First-principles data

Within PBEsol ΔSCF on r2SCAN+rVV10 geometries, a C atom (in CO; bonded to O, and to 3 Mo of the surface) of reacted W(CO)6 (split into C5O5W (on Mo and O) and CO (on Mo)) on Mo(110)-(2×1) with 0.5 ML of O in threefold hollow sites (at a coverage of 0.89/nm²) (remark: its lab check passed, but had no case like this; other products may be lower) is found to have a core-level C 1s binding energy (from the Fermi level, calibrated to one measured line) of 285.25 eV.

A Cl atom (in Cl3Hf; bonded to Hf; one of 2 alike) of the adsorbed product of the step O-H* + HfCl4 → O-HfCl3* + HCl on amorphous InGaZnO4 with 6.9 OH per nm² (coverage 0.86 per nm²) was studied in r2SCAN ΔSCF on r2SCAN+rVV10 geometries (remark: its lab check passed, but had no case like this; one small patch, and a learned potential made the glass; the surface is metastable, as it has a lower form; the product may have lower forms), where its core-level Cl 2p3/2 binding energy (from the vacuum level of the adsorbate-free surface, calibrated to one measured line) equals 203.99 eV.

gaseous LuCl⁺ (doublet, cation of: lutetium monochloride) was studied in ωB97X-D3(BJ), where its Lu-Cl distance equals 2.274 Å.

Within HSE06 ΔSCF on r2SCAN+rVV10 geometries, a surface O atom (bonded to H and 2 Al, and to Al of the adsorbate; donating 2 H bonds to O; 0.2 Å above the adsorbate-free surface's top heavy atom) beside intact adsorbed AlMe2F on hydroxylated α-Al2O3(0001), with 15.3 bridging OH per nm² (coverage 0.73 per nm²) (remark: its lab check passed, but had no case like this) is found to have a core-level O 1s binding energy (from the vacuum level of the adsorbate-free surface, calibrated to one measured line) of 536.47 eV and a core-level O 1s binding-energy shift (relative to the substrate's own line) of 2.31 eV.

Within r2SCAN+rVV10, a single Mo atom adsorbed on the Co(0001) surface at a biaxial tensile strain of 3% (remark: this method missed its lab check on metal adatoms; functionals disagree on its spin) is found to have an adsorption energy from the free atom (negative if bound) of -3.308 eV.

MoZrGe (space group Pnma, orthorhombic) (structure optimized with r2SCAN, axes chosen so that c > a > b) was studied in HSE06 + Boltzmann transport with a constant relaxation time (remark: the same calculation in r2SCAN missed its lab check on Hall coefficients for a constant mean free path; a component's sign depends on the scattering that is assumed), where its ordinary weak-field Hall coefficient at 295 K (negative if electron-like) (field along a) equals 0.299 ×10⁻¹⁰ m³/C, its ordinary weak-field Hall coefficient at 295 K (negative if electron-like) (field along b) equals -7.49 ×10⁻¹⁰ m³/C, its ordinary weak-field Hall coefficient at 295 K (negative if electron-like) (field along c) equals 2.89 ×10⁻¹⁰ m³/C and its ordinary weak-field Hall coefficient at 295 K (negative if electron-like) (averaged over directions) equals -1.44 ×10⁻¹⁰ m³/C.

The reaction NH2* + H* → NH3(g) (recombinative desorption) at an adatom and the nearest rest atom (N-H and Ga-NH2) on otherwise H-covered GaN(0001)-2×2 with N adatoms (1.05 nm² cell) was studied in ωB97M-V//r2SCAN+rVV10 (remark: r2SCAN+rVV10 missed its lab check on barriers), where its activation barrier equals 2.11 eV, its reverse barrier (from the adsorbed products) equals 0.33 eV and its overall barrier (largest rise from any state to a later one, desorption included) equals 3.35 eV.

The reaction O-H* + WF6 → O-WF5* + HF on disordered RuO₂/Ru(0001) with 3.8 OH nm⁻², a stand-in for ruthenium's native oxide (1.57 nm² supercell, gas pressure 10 Pa) was studied in transition-state theory on optB88-vdW//r2SCAN+rVV10 (remark: r2SCAN+rVV10 missed its lab check on sticking probabilities; a lower path may exist; its electronic state is in doubt; one patch of a glass that a learned potential made; with estimated vibrations), where its log10 of the reaction probability per collision (250 °C) equals -3.3.

Within scalar-relativistic Hartree-Fock, an isolated neutral Ti–Lu atom pair (ΔE = E_pair − ΣE_atom, lowest electronic state identified) (remark: not checked against measurements) is found to have an interaction energy (0.3 Å apart) of 8795.6 eV, an interaction energy (0.35 Å apart) of 5852.0 eV, an interaction energy (0.4 Å apart) of 3989.5 eV, an interaction energy (0.45 Å apart) of 2767.0 eV, an interaction energy (0.5 Å apart) of 1968.4 eV and an interaction energy (0.6 Å apart) of 1070.1 eV.

Within r2SCAN+rVV10, wurtzite AlN co-doped with Ca (16.7% of cation sites) and Si (16.7% of cation sites) ((0001) growth plane, +2% biaxial strain, one quasi-random Al₃₂Ca₈Si₈N₄₈ simulation cell, free of domain walls) (remark: not checked against measurements) is found to have a piezoelectric constant e33 of 1.48 C/m², a piezoelectric constant e31 of -0.41 C/m², a piezoelectric constant e15 of -0.21 C/m² and a piezoelectric constant e31,f of a clamped film of -0.95 C/m².

W(NtBu)2(NMe2)2 adsorbed on α-quartz SiO2(0001) with 9.7 geminal silanols per nm² (molecular adsorption, coverage 0.70 nm⁻²) was studied in rev-vdW-DF2//r2SCAN+rVV10 (remark: the same calculation in r2SCAN+rVV10 missed its lab check; at best metastable, as a reacted form is lower in r2SCAN+rVV10), where its adsorption energy (negative if bound) equals -0.70 eV.

Ag vacancy at the (111) intrinsic stacking fault in Ag (silver) (space group Fm-3m, cubic) (vs. its position in the bulk host) was studied in PBEsol on rescaled r2SCAN geometries (VASP) (remark: not checked against measurements), where its site energy (1.2 Å from the fault's middle, in hexagonal stacking) equals 0.001 eV and its site energy (3.6 Å from the fault's middle, in cubic stacking) equals 0.004 eV.

Within DFT (r2SCAN), the Σ3 (110)/(114)[1-10] asymmetric tilt grain boundary in rock-salt TiC (remark: may depend on the cell's size) is found to have a radius of the largest interstitial hole, to the nearest nucleus of 1.98 Å.

Within PBEsol on rescaled r2SCAN geometries, a substrate-free layer, 3.01 nm thick, parallel to the (111) plane of RhAl (rhodium aluminide) (space group Pm-3m, cubic) (35 atomic planes thick, aluminum outermost on each side) (remark: not checked against measurements) is found to have an excess energy over the bulk crystal (0 K, surplus atoms referred to Al metal) of 0.090 eV/atom and an excess energy per nominal surface area (0 K, surplus atoms referred to Al metal) of 1.64 J/m².

Within r2SCAN+rVV10, the band of the rock of GeH3 bonded to Si (mixed with the motion of the slab's own bonds; 2 modes per cell) at the reacting site after the step GeH4(g) → GeH3* + H* (at the two atoms of one dimer (bare Si and bare Si)) on clean Si(001)-(2×1) surface (supercell cross-section 2.4 nm²) (remark: not checked against measurements; this method's intensities are noisy on Si and Ge, and weak ones by twofold or more; the product may have lower forms) is found to have an infrared intensity (per cell, field normal to the surface) of 1.5 km/mol.

Within a mean-field microkinetic model on optB88-vdW//rev-vdW-DF2 (worse than guessing on published processes), three-step thermal ALD of Al₃Ti with TiBr₄, AlI₃ and H₂ pulses, in that order, on Al-terminated Al₃Ti(110) (doses: 10 Pa for 2 s then 100 Pa for 10 s then 100 Pa for 10 s, with 5 s purges) (remark: this model missed its lab check; etching; that may be false, as this functional puts deposition too far uphill; the amount may depend on the film's assumed reach) is found to have a net Al growth per cycle (300 °C) of -11 atoms/nm², a net Ti growth per cycle (300 °C) of -3.7 atoms/nm², a net Al growth per cycle (400 °C) of -11 atoms/nm² and a net Ti growth per cycle (400 °C) of -3.8 atoms/nm².